Relaxed structures from a DFT study of these cases:
- the sublimation Ti2(C7H12N3)4(NtBu)2(s) → Ti2(C7H12N3)4(NtBu)2(g) (C7H12N3 has SMILES C1CN=C2[N-]CCCN2C1); molecular crystal
- the sublimation 1/2 Ti2(C7H12N3)4(NtBu)2(s) → TiC18H33N7(g) (C7H12N3 has SMILES C1CN=C2[N-]CCCN2C1); molecular crystal
- solid Ti2(C7H12N3)4(NtBu)2 (C7H12N3 has SMILES C1CN=C2[N-]CCCN2C1); molecular crystal
- gaseous Ti2(C7H12N3)4(NtBu)2 (C7H12N3 has SMILES C1CN=C2[N-]CCCN2C1)
- gaseous TiC18H33N7, the monomer of Ti2(C7H12N3)4(NtBu)2 (C7H12N3 has SMILES C1CN=C2[N-]CCCN2C1)

They can include metastable forms, forms that only their symmetry keeps from distorting, and reference structures, such as a clean host or a free molecule. Many lattices were held, and may come from another functional.

The crystal (TiC18H33N7), relaxed in rev-vdW-DF2 with the lattice free:
{"group": "Pbca", "cell": {"a": 10.647, "b": 15.055, "c": 24.948}, "sites": [["C", "8c", 0.0199, 0.2314, 0.1584], ["C", "8c", 0.0431, 0.6417, 0.6674], ["C", "8c", 0.0732, 0.69, 0.3025], ["C", "8c", 0.076, 0.1588, 0.1229], ["C", "8c", 0.083, 0.174, 0.8091], ["C", "8c", 0.1094, 0.5831, 0.7096], ["C", "8c", 0.1122, 0.5434, 0.0586], ["C", "8c", 0.1262, 0.7227, 0.654], ["C", "8c", 0.1295, 0.5919, 0.3772], ["C", "8c", 0.1307, 0.6743, 0.9999], ["C", "8c", 0.1311, 0.064, 0.3366], ["C", "8c", 0.1544, 0.2146, 0.9703], ["C", "8c", 0.1754, 0.0425, 0.5769], ["C", "8c", 0.1896, 0.0714, 0.0089], ["C", "8c", 0.1899, 0.5053, 0.8737], ["C", "8c", 0.207, 0.7166, 0.9551], ["C", "8c", 0.2319, 0.1001, 0.2992], ["C", "8c", 0.2392, 0.5762, 0.5322], ["H", "8c", 0.0217, 0.5292, 0.0385], ["H", "8c", 0.0224, 0.6495, 0.272], ["H", "8c", 0.0292, 0.7192, 0.8667], ["H", "8c", 0.0354, 0.6565, 0.9858], ["H", "8c", 0.0529, 0.5228, 0.7168], ["H", "8c", 0.0533, 0.0347, 0.3133], ["H", "8c", 0.0683, 0.2169, 0.7738], ["H", "8c", 0.0773, 0.7341, 0.1251], ["H", "8c", 0.09, 0.5866, 0.0933], ["H", "8c", 0.0928, 0.1195, 0.3605], ["H", "8c", 0.094, 0.2335, 0.6808], ["H", "8c", 0.0957, 0.2426, 0.9381], ["H", "8c", 0.1029, 0.0917, 0.5881], ["H", "8c", 0.1177, 0.7222, 0.0332], ["H", "8c", 0.1211, 0.5272, 0.9042], ["H", "8c", 0.1219, 0.6183, 0.7481], ["H", "8c", 0.1254, 0.7418, 0.2805], ["H", "8c", 0.1364, 0.2116, 0.8394], ["H", "8c", 0.137, 0.1886, 0.0919], ["H", "8c", 0.1381, 0.1154, 0.1476], ["H", "8c", 0.1388, 0.2446, 0.5067], ["H", "8c", 0.1402, 0.1166, 0.7965], ["H", "8c", 0.1489, 0.7375, 0.1899], ["H", "8c", 0.1723, 0.7154, 0.4482], ["H", "8c", 0.1932, 0.6386, 0.5436], ["H", "8c", 0.195, 0.1545, 0.274], ["H", "8c", 0.1953, 0.679, 0.9175], ["H", "8c", 0.2028, 0.5622, 0.6951], ["H", "8c", 0.2066, 0.0879, 0.4948], ["H", "8c", 0.2135, 0.5654, 0.8499], ["H", "8c", 0.2147, 0.7004, 0.6355], ["H", "8c", 0.2344, 0.5471, 0.2717], ["H", "8c", 0.235, 0.0308, 0.6124], ["N", "8c", 0.0209, 0.5909, 0.6197], ["N", "8c", 0.0212, 0.607, 0.4031], ["N", "8c", 0.114, 0.1238, 0.9799], ["N", "8c", 0.1417, 0.5095, 0.5219], ["N", "8c", 0.1644, 0.6355, 0.3309], ["N", "8c", 0.1895, 0.5936, 0.0208], ["N", "8c", 0.1997, 0.5289, 0.4007], ["Ti", "8c", 0.0295, 0.0269, 0.9335]]}

A free molecule (36 C, 66 H, 14 N and 2 Ti atoms), relaxed in rev-vdW-DF2:
118
pbc="F F F"
H 3.774 2.239 2.723
H 2.569 3.552 2.774
H 4.306 3.945 2.633
H 2.924 4.528 -0.852
H 3.791 5.321 0.501
H 2.06 4.897 0.664
H 4.69 2.728 -0.911
H 5.033 1.747 0.539
H 5.557 3.457 0.475
H -3.774 -2.239 -2.723
H -2.569 -3.552 -2.774
H -4.306 -3.945 -2.633
H -2.924 -4.528 0.852
H -3.791 -5.321 -0.501
H -2.06 -4.897 -0.664
H -4.69 -2.728 0.911
H -5.033 -1.747 -0.539
H -5.557 -3.457 -0.475
H 0.779 4.357 -4.973
H 1.399 4.914 -3.398
H 3.581 3.333 -4.004
H 2.658 3.067 -5.505
H -0.779 -4.357 4.973
H -1.399 -4.914 3.398
H -3.581 -3.333 4.004
H -2.658 -3.067 5.505
H 4.324 -2.928 -1.768
H 3.82 -3.637 -0.219
H -4.324 2.928 1.768
H -3.82 3.637 0.219
H 0.033 4.245 -1.226
H -1.463 3.317 -1.437
H 3.496 -0.358 -3.025
H 4.157 1.205 -2.512
H -0.033 -4.245 1.226
H 1.463 -3.317 1.437
H -3.496 0.358 3.025
H -4.157 -1.205 2.512
H 3.774 -0.157 1.486
H 3.231 -1.835 1.73
H -3.774 0.157 -1.486
H -3.231 1.835 -1.73
H 2.002 -4.427 -1.88
H 2.395 -3.24 -3.144
H -2.002 4.427 1.88
H -2.395 3.24 3.144
H -1.057 4.983 -3.32
H -1.173 3.297 -3.896
H 4.222 1.14 -4.961
H 2.511 0.641 -5.049
H 1.057 -4.983 3.32
H 1.173 -3.297 3.896
H -4.222 -1.14 4.961
H -2.511 -0.641 5.049
H 4.583 -0.713 -0.792
H 5.333 -1.851 0.358
H -4.583 0.713 0.792
H -5.333 1.851 -0.358
H 0.055 -3.568 -3.432
H -0.278 -3.628 -1.68
H -0.055 3.568 3.432
H 0.278 3.628 1.68
H -0.991 -1.417 -2.589
H 0.685 -1.089 -3.118
H 0.991 1.417 2.589
H -0.685 1.089 3.118
N 2.384 2.23 0.406
N -2.384 -2.23 -0.406
N 1.531 2.832 -3.772
N -1.531 -2.832 3.772
N 2.368 -2.476 -1.202
N -2.368 2.476 1.202
N 0.276 2.228 -1.819
N 2.061 0.99 -2.33
N -0.276 -2.228 1.819
N -2.061 -0.99 2.33
N 2.131 -0.689 0.341
N -2.131 0.689 -0.341
C 3.521 3.234 2.323
C 3.025 4.569 0.245
C 4.756 2.754 0.188
C -3.521 -3.234 -2.323
C -3.025 -4.569 -0.245
C -4.756 -2.754 -0.188
C 0.829 4.101 -3.9
C 2.799 2.697 -4.475
C -0.829 -4.101 3.9
C -2.799 -2.697 4.475
C 3.763 -2.719 -0.838
C -3.763 2.719 0.838
C -0.457 3.475 -1.864
C 3.297 0.73 -3.033
C 0.457 -3.475 1.864
C -3.297 -0.73 3.033
C 3.39 -1.046 0.965
C -3.39 1.046 -0.965
C 1.819 -3.386 -2.208
C -1.819 3.386 2.208
C -0.566 3.997 -3.296
C 3.239 1.238 -4.473
C 0.566 -3.997 3.296
C -3.239 -1.238 4.473
C 4.376 -1.539 -0.092
C -4.376 1.539 0.092
C 0.335 -3.141 -2.456
C -0.335 3.141 2.456
C 3.396 3.172 0.787
C -3.396 -3.172 -0.787
C 0.064 -1.642 -2.383
C -0.064 1.642 2.383
C 1.291 2.033 -2.67
C -1.291 -2.033 2.67
C 1.633 -1.486 -0.613
C -1.633 1.486 0.613
N 0.38 -1.174 -1.03
N -0.38 1.174 1.03
Ti 1.302 1.093 -0.312
Ti -1.302 -1.093 0.312

A free molecule (18 C, 33 H, 7 N and 1 Ti atoms), relaxed in rev-vdW-DF2:
59
pbc="F F F"
H 3.075 -0.812 1.377
H 1.764 -0.954 2.581
H 3.232 -0.004 2.968
H 0.559 2.598 2.252
H 1.725 2.039 3.492
H 0.287 1.047 3.094
H 2.439 2.806 0.549
H 3.474 1.4 0.187
H 3.63 2.24 1.761
H -4.725 2.374 1.964
H -3.179 1.995 2.765
H -2.314 4.092 1.178
H -3.992 4.092 0.581
H 2.699 -3.8 -3.486
H 3.658 -2.76 -2.406
H 2.724 -4.498 -0.926
H 1.155 -5.03 -1.574
H -2.172 -0.442 2.409
H -3.06 -1.556 1.35
H -0.858 3.24 -2.255
H -0.4 3.47 -0.555
H 1.812 0.415 -3.581
H 2.829 -0.199 -2.258
H -0.806 -3.037 1.065
H -1.028 -4.024 -0.391
H -4.578 -0.042 2.742
H -4.843 0.111 0.986
H -2.287 4.993 -1.098
H -3.248 3.624 -1.717
H 1.586 -1.895 -4.504
H 3.309 -1.453 -4.397
H 0.935 -4.892 0.861
H 1.658 -3.26 0.895
N 0.938 0.576 0.53
N -3.116 2.205 0.657
N 1.64 -2.992 -1.871
N -2.153 0.036 0.352
N -1.457 1.689 -0.996
N 0.787 -0.785 -2.218
N -0.234 -2.091 -0.698
C 2.524 -0.274 2.166
C 1.06 1.712 2.675
C 2.916 1.915 0.985
C -3.801 1.778 1.871
C -2.997 3.639 0.427
C 2.669 -2.863 -2.898
C 1.668 -4.199 -1.049
C -2.834 -0.488 1.516
C -1.212 3.102 -1.221
C 1.999 -0.467 -2.949
C -0.346 -3.295 0.098
C -4.118 0.289 1.798
C -2.482 3.915 -0.98
C 2.406 -1.666 -3.804
C 1.022 -3.944 0.307
C 1.843 0.974 1.569
C -2.274 1.328 0.018
C 0.736 -1.997 -1.618
Ti -0.247 0.025 -0.578

A free molecule (18 C, 33 H, 7 N and 1 Ti atoms), relaxed in rev-vdW-DF2:
59
pbc="F F F"
H 1.703 -1.599 2.241
H 1.145 -2.863 1.113
H 0.95 -3.093 2.879
H -2.532 -2.249 1.637
H -1.577 -3.482 2.517
H -1.341 -3.244 0.758
H -1.74 -0.448 3.25
H 0.007 -0.174 3.492
H -0.765 -1.649 4.153
H 0.539 -3.228 -4.657
H 0.817 -3.619 -2.942
H -1.955 -3.46 -2.889
H -1.776 -3.031 -4.608
H 0.357 5.146 2.609
H -0.202 3.718 3.513
H 2.243 3.438 3.338
H 2.814 4.18 1.825
H 2.272 -1.907 -1.509
H 2.849 -0.437 -2.319
H -3.522 -0.09 -1.983
H -2.945 -1.606 -1.263
H -2.769 2.802 0.792
H -1.912 2.12 2.192
H 3.209 0.77 0.095
H 3.3 2.514 -0.213
H 2.831 -2.498 -3.832
H 1.85 -1.148 -4.461
H -3.883 -2.087 -3.512
H -2.837 -0.842 -4.244
H -1.339 4.849 0.891
H -2.17 4.616 2.451
H 4.04 2.081 2.121
H 2.536 1.177 2.448
N -0.45 -0.714 0.903
N -0.492 -1.998 -3.335
N 0.887 3.307 1.763
N 0.788 -0.485 -1.995
N -1.446 -0.281 -1.959
N -0.789 2.285 0.397
N 1.359 1.722 0.042
C 0.919 -2.352 2.062
C -1.544 -2.729 1.71
C -0.758 -0.944 3.304
C 0.694 -2.78 -3.661
C -1.79 -2.611 -3.586
C -0.07 4.132 2.493
C 2.267 3.31 2.241
C 2.024 -1.171 -2.305
C -2.762 -0.881 -2.086
C -1.798 2.788 1.31
C 2.767 1.739 0.378
C 1.931 -1.89 -3.649
C -2.906 -1.585 -3.433
C -1.413 4.192 1.774
C 2.971 2.01 1.868
C -0.459 -1.666 1.974
C -0.381 -0.944 -2.46
C 0.505 2.481 0.743
Ti -0.252 0.408 -0.377
